{"formula": "InGaZnO4 quenched into the amorphous state at 270 K ps⁻¹", "case": "O atom (neighbours Zn at 1.91 Å (which has 4 O), Zn at 1.92 Å (5 O), In at 2.03 Å (5 O)), defect-free, quenched sample 3, 1 eV broadening, energy scale calibrated to ZnO's measured peak", "xc": "r²SCAN with a full core hole", "remark": "such values missed their lab check; a learned potential made the glass", "photon energy at which the O K-edge absorption cross section first reaches 0.25 Mb [eV]": 531.30, "O K-edge absorption centroid position in the 528–548 eV window [eV]": 538.58, "position of the 1st of 4 absorption peaks at the O K edge [eV]": 534.1, "energy of the 2nd of 4 maxima in the oxygen K-edge X-ray absorption spectrum [eV]": 537.1, "O K-edge XAS peak energy E_peak (3rd of 4) [eV]": 539.8, "X-ray absorption peak energy Ep (O K edge, 4th of 4 peaks) [eV]": 543.3}